With DFT (LDA), we obtain for In4ClI3 [#156] (remark: without LO-TO splitting) a maximum zone-center phonon frequency (no LO-TO splitting) of 201 cm⁻¹.

With LDA (VWN), we obtain for rock-salt InSe [Fm-3m] (remark: doubtful: it includes the strain energy of another functional's geometry) a relative energy E_rel (reference: P-6m2 structure) of 26.30 meV/atom.